Calculated properties

Crystal & System & Method & Remark & Result \\
\hline
molecule of H2 occupying an interstice of an amorphous InGaZnO4 network quenched at 3 kelvin per picosecond & mean over sites beside voids & r2SCAN + transition-state theory & a learned potential made the glass; not checked against measurements & decimal logarithm of the per-second rate of the lowest-barrier step from H2 to a metal-bonded H plus a hydroxyl group at 100 °C, charge 0 4.9; decimal logarithm of the per-second rate of the lowest-barrier step from H2 to a metal-bonded H plus a hydroxyl group at 250 °C, charge 0 7.0; decimal logarithm of the per-second rate of the lowest-barrier step from H2 to a metal-bonded H plus a hydroxyl group at 400 °C, charge 0 8.1 \\
α-cristobalite SiO2(101) (4.9 single silanols per nm²) with adsorbed Si2H6 & 0.61 intact molecules per nm² & ωB97M-V//r2SCAN+rVV10 & the same calculation in r2SCAN+rVV10 missed its lab check & adsorption energy (negative if bound) -0.39 eV \\
Ru(cyclo[C(CHCH3)CHCHCHCHCH])(chd) adsorbed on Ru(10-11) & chd: 1,3-cyclohexadiene & RPBE//rev-vdW-DF2 & the same calculation in rev-vdW-DF2 missed its lab check & E_f [reference phases: Ru(s), CH4(g), H2(g)] 15.32 eV \\
CF4 on monoclinic HfO2(001) after fluorination to 7.6 bridging F per square nanometre & 0.95 intact molecules per nm² & rev-vdW-DF2//r2SCAN+rVV10 & not checked against measurements; one of several forms of this termination; the surface is metastable, as it has a lower form & adsorption energy (negative if bound) -0.24 eV \\
one niobium atom replacing silicon in the outermost plane of the silicon-terminated (111) face of TiSi2 in the C54 structure & c > b > a cell setting, Nb does not stay on the site when relaxed & rev-vdW-DF2 & the clean surface is partly reconstructed & height h of Nb above the top atoms of the bare surface 0.46 Å; deviation of the niobium atom from the regular lattice position 2.25 Å; nearest Nb–Ti separation 2.49 Å; nearest Nb–Si separation 2.55 Å; QTAIM charge of Nb 0.39 e; largest shift in a host atom's position 0.49 Å \\
Re_Zr substitutional defect in freestanding single-layer β-ZrNCl & - & DFT-HSE06 & such sites, shapes and spins missed their lab check & net magnetic moment from spin at q = 0 1 μB; distance from Re to the nearest N atom, charge state q = -1 2.14 Å; Bader (QTAIM) charge of the Re atom, q = -1 1.56 e; net magnetic moment from spin at q = -2 3 μB; distance from Re to the nearest N atom, charge state q = -2 1.99 Å; Bader (QTAIM) charge of the Re atom, q = -2 1.21 e \\
a 4-atom Ir cluster on TiN(111), with a full layer of O in the places of the next N & lowest flat-lying form & r2SCAN+rVV10 & an idealized termination; the flat form isn't level & shortest Ir-Ir internuclear distance in the cluster 2.37 Å; d_min to surface O 2.04 Å; total Bader charge of the cluster 0.76 e; Hirshfeld net spin population N↑ − N↓ of the cluster 2.3 μB; adhesion energy of the cluster to the support, without cluster relaxation energy (positive = attractive) 3.49 eV \\
the gas-phase dissociative ionization e⁻ + Ga(OiPr) → Ga + OiPr⁺ (rearranged) + 2 e⁻ & - & B2GP-PLYP-D3(BJ)//ωB97X-D3(BJ) & not checked against measurements & 0 K thermochemical threshold energy 9.85 eV \\